Relaxed structures from a DFT study of As substituting for Si at the coincidence interface of Si-terminated NiSi2(111) with O-terminated α-quartz SiO2(0001)

They can include metastable forms and reference structures, such as a clean host or a free molecule. Learned potentials proposed many of the starting structures, and made any amorphous part.

A slab (Ni37O48Si94), relaxed in r2SCAN with the first 33 atoms held:
179
Lattice="9.52 3.2978 0 -7.616 6.5957 0 0 0 39.83" pbc="T T F"
Si -4.753 6.442 14.971
Si -0.022 7.899 14.964
Si -1.244 3.285 15.147
Si 3.394 4.51 15.31
O 3.27 1.289 15.575
O 0.032 6.485 15.743
O -1.68 4.636 15.944
O 0.027 9.118 16.041
O -0.311 2.35 16.1
O 2.839 5.8 16.13
O -5.038 5.407 16.185
O 3.867 3.497 16.533
Si -0.934 5.776 16.896
Si 3.783 1.877 17.036
Si 0.15 2.378 17.685
Si 2.154 5.787 17.652
Si 0.15 8.963 17.681
Si -5.512 5.615 17.757
Si 5.957 5.669 17.897
Ni -1.815 7.686 18.267
Ni 2.075 1.288 18.502
Ni 4.016 4.518 18.508
Ni 0.282 4.607 18.478
Ni 7.779 4.514 18.612
Ni 2.062 7.893 18.561
Ni -3.65 4.499 18.675
Si 0.188 0.184 19.118
Si 5.871 3.309 19.104
Si 3.953 6.721 19.136
Si 2.116 3.443 19.202
Si -1.652 3.479 19.181
Si -3.659 6.703 19.183
Si 0.157 6.785 19.164
O 6.501 5.003 6.493
O -1.653 6.475 6.513
O 2.998 8.057 6.515
O 1.882 3.211 6.587
O 7.271 3.972 7.469
O 2.554 2.162 7.616
O 3.389 6.954 7.626
O -1.045 5.506 7.652
Si 6.283 5.104 8.091
Si -2.117 6.665 8.052
Si 2.559 8.287 8.055
Si 1.562 3.327 8.169
O -3.589 6.285 8.527
O 1.034 8.226 8.508
O 0.141 2.899 8.763
O 4.916 4.627 8.765
O -2.545 2.995 8.942
O -6.203 6.041 9.001
O -1.565 7.871 8.969
O 2.237 4.486 9.071
Si -4.746 6.309 9.645
Si -0.12 8.197 9.628
Si -1.13 3.179 9.719
Si 3.677 4.713 9.79
O -0.968 4.668 10.323
O 2.784 1.16 10.356
O 7.37 3.019 10.398
O 3.722 6.164 10.494
O -4.414 5.138 10.721
O 0.252 7.019 10.676
O -1.154 2.117 10.937
O 3.824 3.552 10.91
Si -0.33 5.699 11.397
Si 3.159 2.21 11.521
Si 4.38 7.228 11.517
Si 7.896 4.01 11.569
O 0.895 5.051 12.24
O 1.785 2.584 12.303
O 9.186 3.372 12.281
O -1.569 6.124 12.332
O 3.164 7.841 12.362
O 4.256 1.545 12.485
O 5.444 6.519 12.504
O 6.697 4.233 12.645
Si 1.13 3.762 13.204
Si 2.353 8.924 13.214
Si -2.458 7.066 13.273
Si 5.917 5.353 13.521
O -0.338 3.456 13.809
O 1.263 8.058 14.029
O -3.473 6.055 14.055
O -6.123 6.481 14.11
O -1.444 7.94 14.19
O 4.629 4.772 14.314
O 2.154 3.996 14.429
O -2.618 2.6 14.676
Si -1.745 7.787 20.621
Si 0.227 4.536 20.742
Si 4.001 4.476 20.739
Si 2.102 1.245 20.753
Si 7.814 4.535 20.818
Si 2.093 7.838 20.787
Si -3.568 4.55 20.857
Ni 5.905 3.388 21.525
Ni 4.013 6.695 21.526
Ni 0.197 0.146 21.592
Ni -1.666 3.431 21.61
Ni 2.109 3.432 21.617
Ni -3.619 6.738 21.599
Ni 0.176 6.74 21.557
Si 0.217 2.329 22.331
Si 4.005 2.322 22.306
Si -5.523 5.614 22.293
Si -1.7 5.642 22.313
Si 2.087 5.638 22.288
Si 5.922 5.609 22.277
Si 0.192 8.925 22.285
Si 5.892 3.429 23.845
Si 0.183 0.135 23.903
Si -1.687 3.437 23.907
Si 2.113 3.42 23.908
Si -3.613 6.707 23.891
Si 0.199 6.735 23.866
Si 3.996 6.72 23.858
Ni 4.017 2.301 24.637
Ni -5.529 5.601 24.637
Ni -1.686 5.636 24.646
Ni 2.099 5.637 24.632
Ni 5.898 5.64 24.611
Ni 0.166 8.933 24.613
Ni 0.211 2.331 24.673
Si 2.108 1.191 25.421
Si -3.607 4.537 25.405
Si 0.224 4.541 25.44
Si 4.005 4.521 25.358
Si 7.787 4.545 25.385
Si -1.706 7.817 25.444
Si 2.074 7.828 25.404
Si 3.996 2.237 26.971
Si 0.202 2.329 27
Si -1.638 5.646 26.985
Si 5.786 5.708 27.034
Si 0.132 8.958 26.957
Si -5.532 5.481 27.066
Si 2.201 5.689 27.057
Ni 4.002 4.371 27.598
Ni 7.764 4.567 27.645
Ni 2.091 1.165 27.703
Ni 0.248 4.535 27.733
Ni -3.495 4.621 27.675
Ni 1.951 7.886 27.668
Ni -1.706 7.805 27.776
Si 0.15 0.144 28.46
Si -1.695 3.431 28.492
Si 2.116 3.385 28.521
Si 5.902 3.432 28.514
Ni 3.982 6.713 28.52
Si -3.618 6.731 28.592
Si 0.2 6.717 28.599
Si 3.979 4.747 29.828
Si -3.676 4.485 30
Si 7.819 4.482 29.997
Si 2.254 7.749 29.991
Si 2.134 1.219 30.075
Si 0.18 4.545 30.103
Si -1.691 7.825 30.165
Ni 0.205 0.13 30.68
Ni -1.739 3.328 30.729
Ni 2.061 3.423 30.778
Ni 5.934 3.476 30.761
Ni -3.61 6.713 30.896
Ni 0.239 6.731 30.899
Ni 4.072 6.784 31.012
Si -1.722 5.529 31.632
Si 0.238 8.957 31.722
Si -5.562 5.669 31.755
Si 4.005 2.216 31.896
Si 0.185 2.308 31.882
Ni 4.03 4.5 32.021
Si 1.996 5.673 31.995
Si 6.007 5.665 32.173
Si 0.198 0.09 33.056
Si 5.922 3.311 33.132
Si -1.618 3.564 33.118
Si 2.121 3.44 33.171
Si 3.877 6.717 33.287

A slab (AsNi37O48Si93), relaxed in r2SCAN with the first 33 atoms held:
179
Lattice="9.52 3.2978 0 -7.616 6.5957 0 0 0 39.83" pbc="T T F"
Si -4.753 6.442 14.971
Si -0.022 7.899 14.964
Si -1.244 3.285 15.147
Si 3.394 4.51 15.31
O 3.27 1.289 15.575
O 0.032 6.485 15.743
O -1.68 4.636 15.944
O 0.027 9.118 16.041
O -0.311 2.35 16.1
O 2.839 5.8 16.13
O -5.038 5.407 16.185
O 3.867 3.497 16.533
Si -0.934 5.776 16.896
Si 3.783 1.877 17.036
Si 0.15 2.378 17.685
Si 2.154 5.787 17.652
Si 0.15 8.963 17.681
Si -5.512 5.615 17.757
Si 5.957 5.669 17.897
Ni -1.815 7.686 18.267
Ni 2.075 1.288 18.502
Ni 4.016 4.518 18.508
Ni 0.282 4.607 18.478
Ni 7.779 4.514 18.612
Ni 2.062 7.893 18.561
Ni -3.65 4.499 18.675
Si 0.188 0.184 19.118
Si 5.871 3.309 19.104
Si 3.953 6.721 19.136
Si 2.116 3.443 19.202
Si -1.652 3.479 19.181
Si -3.659 6.703 19.183
Si 0.157 6.785 19.164
O 6.501 5.012 6.492
O -1.648 6.479 6.514
O 3.004 8.05 6.517
O 1.887 3.213 6.589
O 7.272 3.979 7.465
O 2.558 2.164 7.617
O 3.39 6.949 7.63
O -1.043 5.508 7.651
Si 6.285 5.109 8.091
Si -2.114 6.666 8.052
Si 2.561 8.284 8.055
Si 1.565 3.328 8.17
O -3.587 6.287 8.524
O 1.035 8.227 8.505
O 0.143 2.899 8.763
O 4.92 4.63 8.766
O -2.542 3.001 8.942
O -6.201 6.037 9.001
O -1.563 7.87 8.972
O 2.239 4.487 9.073
Si -4.743 6.309 9.644
Si -0.117 8.2 9.628
Si -1.127 3.183 9.719
Si 3.68 4.714 9.791
O -0.96 4.672 10.322
O 2.784 1.158 10.358
O 7.374 3.024 10.394
O 3.724 6.162 10.499
O -4.408 5.136 10.717
O 0.258 7.025 10.679
O -1.154 2.122 10.939
O 3.828 3.55 10.909
Si -0.328 5.705 11.398
Si 3.158 2.211 11.521
Si 4.383 7.23 11.518
Si 7.895 4.013 11.568
O 0.896 5.059 12.246
O 1.781 2.589 12.297
O 9.184 3.376 12.284
O -1.569 6.13 12.329
O 3.167 7.848 12.359
O 4.25 1.547 12.492
O 5.447 6.525 12.508
O 6.695 4.235 12.642
Si 1.13 3.765 13.205
Si 2.352 8.926 13.214
Si -2.46 7.068 13.274
Si 5.917 5.354 13.521
O -0.34 3.456 13.808
O 1.264 8.057 14.028
O -3.473 6.053 14.055
O -6.124 6.485 14.111
O -1.445 7.942 14.191
O 4.627 4.772 14.31
O 2.152 3.993 14.432
O -2.618 2.597 14.678
Si -1.746 7.788 20.62
Si 0.228 4.542 20.742
Si 4.001 4.475 20.738
Si 2.103 1.247 20.753
Si 7.816 4.535 20.819
Si 2.094 7.836 20.787
Si -3.571 4.55 20.857
Ni 5.907 3.388 21.525
Ni 4.014 6.69 21.527
Ni 0.2 0.143 21.59
Ni -1.667 3.433 21.601
Ni 2.107 3.435 21.616
Ni -3.621 6.739 21.597
Ni 0.174 6.746 21.562
Si 0.214 2.33 22.328
Si 4.006 2.324 22.303
Si -5.522 5.61 22.294
Si -1.701 5.642 22.31
Si 2.084 5.641 22.288
Si 5.926 5.609 22.28
Si 0.194 8.931 22.295
Si 5.896 3.425 23.847
Si 0.191 0.135 23.901
Si -1.688 3.439 23.898
Si 2.11 3.424 23.906
Si -3.613 6.707 23.887
Si 0.199 6.745 23.869
Si 4.003 6.709 23.856
Ni 4.015 2.302 24.634
Ni -5.521 5.588 24.64
Ni -1.689 5.638 24.64
Ni 2.092 5.644 24.636
Ni 5.912 5.631 24.616
Ni 0.176 8.948 24.634
Ni 0.202 2.336 24.666
Si 4.003 4.526 25.346
Si 2.101 1.187 25.392
Si -3.596 4.527 25.411
Si 0.219 4.544 25.439
Si 7.794 4.553 25.428
Si -1.698 7.821 25.429
Si 2.077 7.831 25.413
Si 4.001 2.243 26.957
Si 0.195 2.325 26.987
Si -1.641 5.642 26.973
Si 5.816 5.686 27.036
Si 0.155 8.965 26.972
Si -5.521 5.462 27.063
Si 2.198 5.685 27.056
Ni 4.009 4.388 27.586
Ni 2.08 1.152 27.66
Ni 0.237 4.533 27.743
Ni -3.477 4.584 27.687
Ni 7.799 4.569 27.724
Ni 1.965 7.876 27.688
Ni -1.69 7.813 27.753
Si 2.12 3.377 28.417
Si 0.184 0.115 28.509
Si 5.897 3.438 28.47
Si -3.617 6.725 28.506
Si -1.677 3.443 28.553
Si 0.197 6.715 28.586
Ni 3.996 6.715 28.575
Si 3.959 4.709 29.856
Si 2.104 1.224 29.995
Si -3.768 4.455 29.993
Si 2.215 7.74 30.017
Si 0.175 4.55 30.116
Si 7.837 4.473 30.06
Si -1.718 7.839 30.124
Ni 2.101 3.445 30.632
Ni 5.851 3.461 30.706
Ni 0.24 0.085 30.784
Ni -3.639 6.695 30.775
Ni -1.705 3.383 30.873
Ni 0.199 6.741 30.884
Ni 3.942 6.686 31.082
Si 3.901 2.248 31.582
Si 5.958 5.63 31.628
Si -1.742 5.661 31.57
Si 0.169 8.957 31.617
Si 0.348 2.249 31.714
Si 1.967 5.509 31.795
As -5.496 5.669 31.941
Ni 4.095 4.415 32.192
Si 2.085 3.428 33.112
Si -1.536 2.171 33.152
Si 6.338 3.613 33.156
Si -2.631 4.168 33.172
Si 4.483 6.916 33.366

A slab (AsNi37O48Si93), relaxed in r2SCAN with the first 33 atoms held:
179
Lattice="9.52 3.2978 0 -7.616 6.5957 0 0 0 39.83" pbc="T T F"
Si -4.753 6.442 14.971
Si -0.022 7.899 14.964
Si -1.244 3.285 15.147
Si 3.394 4.51 15.31
O 3.27 1.289 15.575
O 0.032 6.485 15.743
O -1.68 4.636 15.944
O 0.027 9.118 16.041
O -0.311 2.35 16.1
O 2.839 5.8 16.13
O -5.038 5.407 16.185
O 3.867 3.497 16.533
Si -0.934 5.776 16.896
Si 3.783 1.877 17.036
Si 0.15 2.378 17.685
Si 2.154 5.787 17.652
Si 0.15 8.963 17.681
Si -5.512 5.615 17.757
Si 5.957 5.669 17.897
Ni -1.815 7.686 18.267
Ni 2.075 1.288 18.502
Ni 4.016 4.518 18.508
Ni 0.282 4.607 18.478
Ni 7.779 4.514 18.612
Ni 2.062 7.893 18.561
Ni -3.65 4.499 18.675
Si 0.188 0.184 19.118
Si 5.871 3.309 19.104
Si 3.953 6.721 19.136
Si 2.116 3.443 19.202
Si -1.652 3.479 19.181
Si -3.659 6.703 19.183
Si 0.157 6.785 19.164
O 6.498 5.007 6.487
O -1.656 6.473 6.51
O 2.995 8.055 6.51
O 1.881 3.207 6.583
O 7.267 3.973 7.461
O 2.553 2.16 7.613
O -1.047 5.506 7.65
O 3.384 6.952 7.622
Si -2.118 6.665 8.049
Si 2.556 8.286 8.05
Si 6.282 5.106 8.086
Si 1.561 3.326 8.164
O -3.589 6.286 8.526
O 1.032 8.229 8.504
O 0.141 2.898 8.76
O 4.915 4.63 8.761
O -2.544 2.996 8.937
O -6.204 6.039 8.996
O -1.566 7.872 8.964
O 2.235 4.486 9.065
Si -4.748 6.306 9.643
Si -0.121 8.197 9.624
Si -1.13 3.178 9.716
Si 3.676 4.712 9.785
O -0.968 4.666 10.321
O 2.779 1.154 10.359
O 7.368 3.017 10.397
O 3.718 6.159 10.495
O -4.416 5.132 10.715
O 0.252 7.017 10.669
O -1.155 2.115 10.934
O 3.823 3.546 10.902
Si -0.332 5.699 11.394
Si 3.157 2.209 11.519
Si 4.378 7.225 11.515
Si 7.895 4.008 11.568
O 0.892 5.054 12.24
O 1.784 2.587 12.3
O 9.186 3.371 12.279
O -1.572 6.128 12.326
O 3.165 7.841 12.361
O 4.255 1.547 12.486
O 5.444 6.517 12.502
O 6.698 4.232 12.644
Si 1.13 3.764 13.203
Si 2.353 8.924 13.213
Si -2.459 7.067 13.272
Si 5.917 5.352 13.52
O -0.338 3.456 13.809
O 1.263 8.059 14.029
O -3.473 6.056 14.054
O -6.123 6.482 14.109
O -1.443 7.94 14.189
O 4.63 4.771 14.313
O 2.153 3.998 14.428
O -2.618 2.6 14.674
Si -1.744 7.787 20.621
Si 0.223 4.541 20.741
Si 3.999 4.477 20.738
Si 2.105 1.244 20.752
Si 7.811 4.531 20.818
Si 2.096 7.833 20.788
Si -3.571 4.544 20.857
Ni 5.9 3.386 21.526
Ni 4.014 6.692 21.534
Ni 0.201 0.143 21.579
Ni -1.669 3.426 21.606
Ni 2.102 3.435 21.606
Ni -3.617 6.734 21.595
Ni 0.177 6.746 21.562
Si 0.216 2.326 22.329
Si 3.997 2.322 22.298
Si -5.522 5.614 22.293
Si -1.697 5.638 22.306
Si 2.086 5.636 22.291
Si 5.922 5.605 22.286
Si 0.194 8.933 22.286
Si 5.885 3.424 23.845
Si 0.196 0.136 23.892
Si -1.688 3.429 23.902
Si 2.105 3.424 23.896
Si -3.604 6.704 23.886
Si 0.205 6.747 23.868
Si 4.002 6.717 23.865
Ni 3.995 2.299 24.622
Ni -5.515 5.606 24.641
Ni -1.673 5.63 24.636
Ni 2.097 5.639 24.637
Ni 5.902 5.625 24.626
Ni 0.179 8.959 24.617
Ni 0.211 2.326 24.669
Si 2.098 1.188 25.439
Si -3.594 4.529 25.4
Si 0.231 4.53 25.445
Si 3.997 4.511 25.368
Si 7.794 4.56 25.427
Si -1.707 7.829 25.388
Si 2.083 7.835 25.389
Si 3.97 2.238 26.945
Si 0.155 8.982 26.948
Si 0.201 2.319 26.992
Si -1.636 5.633 26.96
Si 5.791 5.692 27.044
Si -5.519 5.488 27.067
Si 2.204 5.675 27.056
Ni 3.995 4.354 27.619
Ni 2.071 1.173 27.749
Ni -3.48 4.602 27.673
Ni 7.788 4.595 27.721
Ni -1.711 7.831 27.68
Ni 1.972 7.886 27.651
Ni 0.253 4.505 27.755
Si 0.157 0.109 28.507
Si 5.913 3.427 28.47
Si -1.689 3.461 28.547
Si -3.601 6.736 28.515
Si 0.181 6.723 28.455
Ni 4.008 6.705 28.5
Si 2.107 3.378 28.551
Si 3.963 4.622 29.861
Si -3.794 4.46 29.971
Si 2.219 7.712 29.968
Si -1.747 7.852 30.029
Si 2.079 1.192 30.113
Si 0.164 4.515 30.114
Si 7.843 4.508 30.052
Ni 5.902 3.441 30.727
Ni 0.152 6.761 30.666
Ni -7.417 6.616 30.784
Ni -3.62 6.712 30.8
Ni -1.759 3.442 30.873
Ni 2.051 3.43 30.859
Ni 3.927 6.622 30.989
Si 3.967 2.268 31.535
Si 0.193 2.215 31.598
Si 5.929 5.645 31.633
Si -5.516 5.576 31.655
Si 1.966 5.613 31.724
Si -1.714 5.716 31.666
Si 0.215 8.901 31.713
Ni 4.083 4.441 32.181
As 0.22 6.691 33.079
Si -1.561 2.188 33.18
Si 6.284 3.639 33.167
Si -2.714 4.151 33.156
Si 4.368 7.013 33.281

A slab (AsNi37O48Si93), relaxed in r2SCAN with the first 33 atoms held:
179
Lattice="9.52 3.2978 0 -7.616 6.5957 0 0 0 39.83" pbc="T T F"
Si -4.753 6.442 14.971
Si -0.022 7.899 14.964
Si -1.244 3.285 15.147
Si 3.394 4.51 15.31
O 3.27 1.289 15.575
O 0.032 6.485 15.743
O -1.68 4.636 15.944
O 0.027 9.118 16.041
O -0.311 2.35 16.1
O 2.839 5.8 16.13
O -5.038 5.407 16.185
O 3.867 3.497 16.533
Si -0.934 5.776 16.896
Si 3.783 1.877 17.036
Si 0.15 2.378 17.685
Si 2.154 5.787 17.652
Si 0.15 8.963 17.681
Si -5.512 5.615 17.757
Si 5.957 5.669 17.897
Ni -1.815 7.686 18.267
Ni 2.075 1.288 18.502
Ni 4.016 4.518 18.508
Ni 0.282 4.607 18.478
Ni 7.779 4.514 18.612
Ni 2.062 7.893 18.561
Ni -3.65 4.499 18.675
Si 0.188 0.184 19.118
Si 5.871 3.309 19.104
Si 3.953 6.721 19.136
Si 2.116 3.443 19.202
Si -1.652 3.479 19.181
Si -3.659 6.703 19.183
Si 0.157 6.785 19.164
O 6.498 5.02 6.496
O -1.652 6.479 6.519
O 3.002 8.05 6.523
O 1.885 3.209 6.595
O 7.268 3.982 7.465
O 2.556 2.162 7.625
O 3.385 6.948 7.636
O -1.046 5.508 7.657
Si 6.281 5.112 8.095
Si -2.118 6.666 8.058
Si 2.557 8.284 8.06
Si 1.562 3.326 8.176
O -3.59 6.287 8.531
O 1.03 8.23 8.508
O 0.14 2.898 8.768
O 4.916 4.632 8.768
O -2.545 2.999 8.951
O -6.204 6.036 9.008
O -1.567 7.871 8.977
O 2.235 4.487 9.079
Si -0.12 8.2 9.631
Si -1.128 3.182 9.726
Si -4.746 6.306 9.65
Si 3.677 4.713 9.795
O -0.961 4.671 10.328
O 2.78 1.154 10.366
O 7.37 3.024 10.399
O 3.72 6.159 10.505
O -4.41 5.133 10.722
O 0.257 7.025 10.681
O -1.154 2.121 10.946
O 3.828 3.547 10.91
Si -0.329 5.705 11.401
Si 3.156 2.211 11.525
Si 4.384 7.226 11.523
Si 7.897 4.011 11.573
O 1.78 2.591 12.299
O 9.188 3.37 12.28
O 0.894 5.061 12.251
O -1.572 6.131 12.329
O 3.171 7.842 12.369
O 4.248 1.549 12.497
O 5.451 6.518 12.507
O 6.7 4.23 12.651
Si 1.128 3.766 13.207
Si 2.354 8.924 13.216
Si -2.461 7.068 13.276
Si 5.919 5.351 13.524
O -0.341 3.456 13.808
O 1.264 8.058 14.03
O -3.473 6.052 14.056
O -6.124 6.486 14.112
O -1.445 7.941 14.192
O 4.628 4.77 14.312
O 2.151 3.994 14.434
O -2.619 2.597 14.682
Si -1.746 7.786 20.622
Si 0.228 4.537 20.74
Si 4.003 4.475 20.738
Si 2.105 1.248 20.753
Si 7.815 4.534 20.819
Si 2.093 7.834 20.787
Si -3.569 4.552 20.856
Ni 5.907 3.385 21.53
Ni 4.015 6.693 21.524
Ni 0.202 0.145 21.584
Ni -1.668 3.431 21.604
Ni 2.11 3.437 21.617
Ni -3.622 6.739 21.603
Ni 0.173 6.738 21.559
Si 0.217 2.329 22.326
Si 4.004 2.324 22.309
Si -5.523 5.611 22.296
Si -1.702 5.64 22.311
Si 2.088 5.641 22.29
Si 5.923 5.608 22.278
Si 0.198 8.924 22.286
Si 0.195 0.136 23.896
Si -1.688 3.435 23.9
Si 2.116 3.431 23.906
Si 5.898 3.42 23.851
Si -3.615 6.707 23.894
Si 0.199 6.734 23.867
Si 4.005 6.714 23.855
Ni 4.013 2.304 24.641
Ni -5.527 5.591 24.645
Ni -1.695 5.629 24.644
Ni 5.909 5.628 24.614
Ni 2.103 5.652 24.639
Ni 0.187 8.933 24.614
Ni 0.213 2.339 24.663
Si 2.101 1.186 25.409
Si -3.607 4.524 25.409
Si 4.004 4.527 25.358
Si 7.8 4.541 25.389
Si 0.226 4.551 25.428
Si -1.696 7.819 25.415
Si 2.08 7.83 25.443
Si 3.994 2.248 26.965
Si 0.199 2.333 26.984
Si -1.644 5.638 26.98
Si 5.81 5.687 27.038
Si 0.163 8.948 26.953
Si -5.53 5.475 27.077
Si 2.205 5.7 27.07
Ni 4.005 4.394 27.601
Ni 2.071 1.157 27.687
Ni -3.497 4.586 27.684
Ni 0.258 4.553 27.722
Ni 7.795 4.552 27.655
Ni -1.688 7.813 27.722
Ni 1.965 7.884 27.74
Si 2.111 3.381 28.446
Si 5.904 3.422 28.443
Si 0.16 0.135 28.525
Si -1.666 3.435 28.458
Si -3.608 6.73 28.495
Si 0.179 6.721 28.604
Ni 3.989 6.711 28.598
Si 3.941 4.709 29.872
Si 2.076 1.215 30.039
Si -3.757 4.473 30.024
Si 7.83 4.472 29.993
Si 0.178 4.555 30.117
Si 2.211 7.748 30.099
Si -1.718 7.825 30.124
Ni -1.688 3.372 30.7
Ni 2.093 3.436 30.678
Ni 5.866 3.465 30.673
Ni 0.205 0.119 30.817
Ni -3.649 6.711 30.75
Ni 0.158 6.741 30.898
Ni 3.963 6.683 31.154
Si 5.929 5.649 31.476
Si 3.925 2.214 31.556
Si -1.832 5.542 31.613
Si 0.152 8.992 31.643
Si 0.261 2.292 31.747
Si -5.52 5.683 31.677
Si 1.959 5.556 31.806
Ni 4.091 4.317 32.182
Si -1.776 2.631 33.011
Si 2.007 3.547 33.139
Si 6.322 3.795 33.118
Si 4.59 7.294 33.363
As -2.577 4.738 33.805
